{"compound": "diamond cubic Si", "space_group": "Fd-3m", "system": "Se on Si's site next to a vacancy of Si, charge 0, spin 1, about C3v symmetry, nucleus: Si with 4 Si at 2.36 to 2.37 Å, 3.99 Å from the atom with the most spin, mean of 6 alike", "method": "HSE06", "remark": "the ground state is unsure; the isotropic part lacks core polarization", "isotropic hyperfine interaction with the ²⁹Si nucleus [MHz]": -12.4, "anisotropic ²⁹Si hyperfine constant b (A∥ = a + 2b) [MHz]": -2.03}
{"compound": "amorphous TiO2 with 4.1 OH per nm²", "system": "reaction [C6H6N]* + MoO2Cl2 → Cl* + [C6H6N]MoO2Cl at a full inhibitor layer of aniline (bound by aniline + OH* → C6H6N* + H2O; 2.7 per nm²), less one molecule per cell,, 1.46 nm² cell", "method": "rev-vdW-DF2//r2SCAN+rVV10", "remark": "not checked against measurements; one patch of a glass that a learned potential made; the separated products may be too high", "reaction energy including product desorption, relative to the separated reactants [eV]": -0.29}
{"compound": "cubic boron nitride", "system": "N self-interstitial, in its lowest form at each charge", "method": "r²SCAN", "remark": "not checked against measurements", "lowest of the three principal elastic dipole components, charge +1, Fermi level pinned to the VBM (positive = lattice dilation) [eV]": 18.2, "second-largest principal value of the elastic dipole tensor P_ij at q = +1 with the Fermi level at the valence band edge (positive sign for expansion) [eV]": 18.2, "elastic dipole tensor, max. principal value (q = +1, E_F at VBM, > 0 for expansion) [eV]": 41.1}
{"compound": "B20 CoSi(001)/TiN(111) CSL heterointerface (N-terminated TiN) with interstitial O", "system": "one solute atom per 1.15 nm², matched at 6:15 surface cells, rotated by 0°, TiN strained by 1.5% and -2.4%", "method": "r²SCAN", "remark": "not checked against measurements; an idealized interface, with no sites tried inside the TiN; may not be fully relaxed; the host has moments that may be an artifact; the interface was relaxed in a higher electronic state", "bulk-to-free-surface segregation energy of an interstitial solute, bulk CoSi to CoSi fracture surface (negative ⇒ segregation favoured) [eV]": -4.05}